Computed values

formula; space group; method; avg. distance from Sc to its 3 NNs [Å]; avg. distance from Y to its 3 NNs [Å]
Y5Sc3O4; C2; r2SCAN meta-GGA; 2.307; 2.379